First-principles data

crystal  system  method  remark  thermochemical threshold Eth(0 K) [eV]
gas-phase ion-pair formation e⁻ + SbMe2(tBu) → SbMe(tBu)⁺ + CH3⁻ + e⁻  -  ωB97M-V//ωB97X-D3(BJ)  not checked against measurements  9.64
gas-phase dissociative electron attachment e⁻ + PdMe2(PMe3) → PdMe(PMe3) + CH3⁻  -  PBE0-D3(BJ)//ωB97X-D3(BJ)  not checked against measurements  2.00
the gas-phase dissociative electron attachment e⁻ + Zr(MeCp)Me → ZrMe + MeCp⁻  -  CCSD(T)//ωB97X-D3(BJ)  not checked against measurements; a ground state's spin is unsure; spin-contaminated  2.92
gas-phase dissociative electron attachment e⁻ + PMe2(NiPr2) → PMe2⁻ + NiPr2  -  r2SCAN-D4//ωB97X-D3(BJ)  not checked against measurements  2.10
gas-phase dissociative electron attachment e⁻ + VO(OEt)3 → V(OEt)3 + O⁻  -  r2SCAN-D4//ωB97X-D3(BJ)  not checked against measurements  5.34
gas-phase dissociative electron attachment e⁻ + MgH(NEt2) → Mg(NEt2) + H⁻  -  r2SCAN-D4//ωB97X-D3(BJ)  not checked against measurements  2.20
gas-phase dissociative electron attachment e⁻ + ZrCp(OH)2 → Zr(OH)2 + Cp⁻  -  CCSD(T)//ωB97X-D3(BJ)  not checked against measurements; a ground state's spin is unsure  2.91
gas-phase dissociative electron attachment e⁻ + Cu(thd)2 → Cu(thd) + thd⁻  thd: 2,2,6,6-tetramethyl-3,5-heptanedionato  ωB97M-V//ωB97X-D3(BJ)  not checked against measurements  0.43
gas-phase dissociative ionization e⁻ + AsMe2(NEtMe) → AsMe2⁺ + NEtMe + 2 e⁻  -  CCSD(T)//ωB97X-D3(BJ)  not checked against measurements  10.34
the gas-phase dissociative electron attachment e⁻ + VCl3(NiPr2) → VCl3 + NiPr2⁻  -  B2GP-PLYP-D3(BJ)//ωB97X-D3(BJ)  not checked against measurements; spin-contaminated  1.64
gas-phase dissociative electron attachment e⁻ + AsCl2(hmds) → AsCl(hmds) + Cl⁻  hmds: bis(trimethylsilyl)amido  r2SCAN-D4//ωB97X-D3(BJ)  not checked against measurements  -0.36
gas-phase dissociative ionization e⁻ + Hf(EtCp)(NMe2)3 → Hf(EtCp)(NMe2)2 + NMe2⁺ (rearranged) + 2 e⁻  -  B2GP-PLYP-D3(BJ)//ωB97X-D3(BJ)  not checked against measurements  9.70
gas-phase ion-pair formation e⁻ + La(NHMe)3 → La(NHMe)2⁺ (rearranged) + NHMe⁻ + e⁻  -  r2SCAN-D4//ωB97X-D3(BJ)  not checked against measurements  7.82
gas-phase dissociative electron attachment e⁻ + MnCp(CO)(CNMe) → MnCp(CO) + CNMe⁻ (as loosely held pieces)  CNMe: methyl isocyanide  PBE0-D3(BJ)//ωB97X-D3(BJ)  not checked against measurements; a ground state's spin is unsure  1.46
gas-phase dissociative electron attachment e⁻ + MnCp(CO)2(PH3) → MnCp(CO)2⁻ + PH3  -  ωB97M-V//ωB97X-D3(BJ)  not checked against measurements; the double hybrid and the other functionals disagree  0.16
gas-phase dissociative electron attachment e⁻ + SiCl2(NMe2)2 → SiCl(NMe2)2 + Cl⁻  -  CCSD(T)//ωB97X-D3(BJ)  not checked against measurements  1.41
gas-phase dissociative electron attachment e⁻ + RuH(hfac)(CO)2 → RuH(hfac)(CO)⁻ + CO  hfac: hexafluoroacetylacetonato  ωB97M-V//ωB97X-D3(BJ)  not checked against measurements  -0.20
the gas-phase ion-pair formation e⁻ + TiCl3(hmds) → TiCl2(hmds)⁺ (rearranged) + Cl⁻ + e⁻  hmds: bis(trimethylsilyl)amido  PBE0-D3(BJ)//ωB97X-D3(BJ)  not checked against measurements  6.88
gas-phase dissociative ionization e⁻ + NiH(dmamp) → NiH⁺ + dmamp + 2 e⁻  dmamp: 1-dimethylamino-2-methyl-2-propoxo  r2SCAN-D4//ωB97X-D3(BJ)  not checked against measurements  12.27
the gas-phase dissociative electron attachment e⁻ + CrCp(OH) → CrCp⁻ + OH  -  r2SCAN-D4//ωB97X-D3(BJ)  not checked against measurements  3.39
the gas-phase dissociative ionization e⁻ + GaCl2(NiPr2) → GaCl2 + NiPr2⁺ (rearranged) + 2 e⁻  -  B2GP-PLYP-D3(BJ)//ωB97X-D3(BJ)  not checked against measurements  7.85
the gas-phase dissociative ionization e⁻ + Ti(NMe2) → Ti + NMe2⁺ (rearranged) + 2 e⁻  -  B2GP-PLYP-D3(BJ)//ωB97X-D3(BJ)  not checked against measurements; a ground state's spin is unsure  8.47
gas-phase dissociative electron attachment e⁻ + MnCp(CO)(NCMe) → Mn(CO)(NCMe) + Cp⁻  NCMe: acetonitrile  ωB97M-V//ωB97X-D3(BJ)  not checked against measurements; a ground state's spin is unsure; spin-contaminated  1.28
the gas-phase dissociative electron attachment e⁻ + YCp2Br → YCpBr + Cp⁻  -  B2GP-PLYP-D3(BJ)//ωB97X-D3(BJ)  not checked against measurements  2.85